Simulation summary

When Co7Fe3 (space group P4/mmm) is calculated with DFT (r2SCAN), the bulk modulus B0 is 199 GPa.

When Ba2TaO4 (space group I4/mmm) is calculated with DFT (r2SCAN), the bulk modulus B0 is 124 GPa.

When N2NbSc (space group P6_3/mmc) is calculated with DFT (r2SCAN), the bulk modulus B0 is 279 GPa.

When Br3La3Si (space group I4_132) is calculated with r2SCAN+rVV10, the bulk modulus B0 is 35 GPa.